In<sub>3</sub>SbSeS [Cmcm, No. 63]; PET-OMAD-S (machine-learned potential) (remark: doubtful: the cell and its end members may not have kept one structure); energy relative to the composition-weighted average of In<sub>3</sub>SbSe<sub>2</sub> and In<sub>3</sub>SbS<sub>2</sub> in their I4/mmm forms 0.348 meV atom⁻¹